First-principles data

With LDA (VWN)+U, we obtain for Rb2ZnNiCl6 in P-3m1 (remark: doubtful: it includes the strain energy of another functional's geometry) a ΔE_mix vs. P63/mmc RbNiCl₃ and P63/mmc RbZnCl₃ of -0.590 meV per atom.